Simulation summary

When monoclinic cadmium titanium oxide Cd2Ti3O8 (space group No. 12) is calculated with r2SCAN, the electronic permittivity is 5.06, the lowest optical vibration at Γ is 72 cm⁻¹, the highest vibration at Γ, with the longitudinal shift is 733 cm⁻¹ and the mean frequency of the polar vibrations is 190 cm⁻¹.
We ran r2SCAN on hexagonal intermetallic LaTl2 (space group No. 191) and found that its energy of formation is -0.4 eV/atom.
When Zr2CSe MAX phase is calculated with anisotropic Eliashberg theory in PBEsol, the superconducting temperature by anisotropic Eliashberg theory is 0.0 K.
We ran r2SCAN on cubic ReO3 and found that its resistivity at 300 K of a square wire 8 nm wide in r2SCAN is 12.8 μΩ cm.